- tetragonal W₂Cu₅Pt₇Pd₂ (#121): PET-OMat-S (machine-learned potential) shear modulus (Hill average) 59.85 GPa, Young's modulus (Hill average) 164.2 GPa, elastic constant C11 309.6 GPa, elastic constant C12 155.0 GPa, elastic constant C13 183.3 GPa, elastic constant C33 261.5 GPa
- tetragonal Zn₄SSePo₂ (#121), uniaxial strain ε = +1% along [110]: DFT-HSE06 lattice constant a 5.984 Å, lattice constant c 11.85 Å, density 6.190 g/cm³, mean distance to the nearest neighbour 2.499 Å, shortest distance from Se to its first shell of neighbours 2.534 Å, longest distance from Se to its first shell of neighbours 2.546 Å
- tetragonal WRuCu (#107): DFT-PBEsol volume 14 Å³/atom
- Ba4Pd4Li3CuZn4 (R3m): DFT-HSE06 density of states within about 0.4 eV of the Fermi level 0.442 states/eV per atom
- monoclinic Cu₆InSn₂ (#12): AM05 density of states within about 0.2 eV of the Fermi level 0.298 states/eV per atom
- monoclinic AuS (#14): PBEsol+D3(BJ) volume 19 Å³/atom
- monoclinic KBrI₆ (#12): DFT-PBEsol density 3.975 g/cm³, mean distance to the nearest neighbour 2.901 Å, lattice constant a 9.023 Å, lattice constant b 12.20 Å, lattice constant c 7.573 Å, β of the conventional cell 118.1 °
- Zn3SiGe2C3S3 (P31c): DFT-PBEsol formation energy -0.1 eV/atom